Q: What does DFT-HSE06 give for Sr2AuCuP2 (space group P-6m2) (on the lattice of Sr2NiCuP2)?
A: The electronic density of states near the Fermi level (within about 0.2 eV) is 0.170 states/eV per atom.

Task: estimate the DFT (LDA) result for Ca3V2O7 (space group I4/mmm).
Answer: electronic density of states near the Fermi level (within about 0.4 eV) 0.289 states/eV per atom